{"formula": "bixbyite indium sesquioxide", "sg": "No. 206", "case": "magnesium on the indium site (MgIn), charge +1, spin 1, on the In site with 6 O at a mean 2.19 Å, about C1 symmetry, nucleus: In with 6 O at 2.12 to 2.32 Å, 4.28 Å from the atom with the most spin", "xc": "HSE", "remark": "a lower, rearranged state exists", "¹¹⁵In nuclear quadrupole coupling constant [MHz]": -115, "asymmetry of the EFG tensor": 0.43, "Voronoi spin population of the atom [electrons]": 0.000, "s-projected spin magnetization within the atom's PAW sphere [electrons]": -0.005, "p contribution to the site's PAW-sphere spin magnetisation [electrons]": -0.001, "d-projected spin magnetization within the atom's PAW sphere [electrons]": 0.005}
{"formula": "IGZO", "sg": "No. 10", "case": "osmium on the gallium site (OsGa), Ga and Zn ordered in rows, charge +3, spin 1, about Cs symmetry, nucleus: In with 6 O at 2.14 to 2.39 Å, 3.72 Å from the atom with the most spin", "xc": "DD-PBE0 on HSE06 geometries", "¹¹⁵In nuclear quadrupole coupling constant [MHz]": 239, "Voronoi spin population of the atom [electrons]": 0.003}